Computed values

RPBE//rev-vdW-DF2 run on the reaction RhH(PF3)4* → RhH(PF3)3* + PF3* on Rh(111) precovered with 1.9 PF3 per nm², 1.57 nm² cell (remark: it binds differently on the clean surface; the clean surface's value is doubtful; the top lies below the separated reactants or products) finished: ΔΔE_TS (covered − clean, each vs. gas phase) = -0.39 eV
optB88-vdW//rev-vdW-DF2 run on reaction MoO2(acac)2* → MoO2(CH3C(O)CHC(CH2)O)(acac)* + H* on Mo(321) precovered with 16.2 B per nm², 1.67 nm² cell, acac: acetylacetonate (remark: the same calculation in rev-vdW-DF2 missed its lab check on clean surfaces' barriers; the clean surface was searched harder than the layer; it binds differently on the clean surface) finished: ΔΔE_TS (covered − clean, each vs. gas phase) = 2.87 eV
RPBE//rev-vdW-DF2 run on dissociation of adsorbed CH3CH(CH3)OH into CH3CH(CH3)O* and H* on Ru(0001) bearing 1.3 2,3-dimethyl-1,3-butadiene per nm², 1.59 nm² cell, dmbd: 2,3-dimethylbutadiene (remark: the clean surface's cell may differ in width) finished: ΔΔE_TS (covered − clean, each vs. gas phase) = -0.03 eV
r2SCAN+rVV10//rev-vdW-DF2 run on reaction HCOOH* → HCO* + OH* on Ir(211) precovered with 1.6 (MeCp) per nm², 1.82 nm² of surface per periodic cell (remark: the same calculation in rev-vdW-DF2 missed its lab check on clean surfaces' barriers; the clean surface's cell may differ in width) finished: ΔΔE_TS (covered − clean, each vs. gas phase) = -0.01 eV